Simulation summary

Within DFT-PBE, ordered ZnTe₀.₇₅S₀.₂₅ (P4̄3m) ((001) biaxial strain, ε = -1.6%) is found to have a hole mass (harmonic mean over directions) of 0.216 m_e. Within SCAN, ordered Ge₁.₅Si₁.₅N₄ (Pm) ((001) biaxial strain, ε = -0.75%) (remark: doubtful) is found to have a hole mass (harmonic mean over directions) of 1.441 m_e.